Compound  Space group  Method  Remark  Result
NaKAsH  P3m1  DFT (PBEsol)  -  calculated band gap 0.7 eV
Cr3PtN  Pm-3m  revTPSS  not the ground state; doubtful  mean atomic volume 11 Å^3/atom
In2Ga2AsSb3  P3m1  MS-B86bl  doubtful: it includes the strain energy of another functional's geometry  ΔH_f -0.1 eV/atom
AlRh₆Si₄ (aluminum rhodium silicide)  P6̄m2  DFT (r2SCAN)  -  ΔH_f -0.8 eV/atom
LaAl2GaN4  Pmm2  DFT (PBEsol)  -  ΔH_f -1.0 eV/atom
Ba₂PtO₄ (barium platinum oxide)  Pbam  DFT (PBEsol)  -  lowest zone-center optical phonon frequency (negative if imaginary) 50.02 cm⁻¹
BaLaCu2Sn2  P-3m1  MACE-MPA-0 (machine-learned potential)  -  lowest zone-center optical phonon frequency (negative if imaginary) 60.51 cm⁻¹
intermetallic LaRhSn₃  I4mm  DFT (r2SCAN)  -  ρ_calc 7.916 g/cm3; average nearest-neighbour interatomic distance 2.743 Å; lattice constant a 4.782 Å; cell parameter along the c axis 10.97 Å; mean first-shell distance ⟨R⟩ for the Sn site 2.886 Å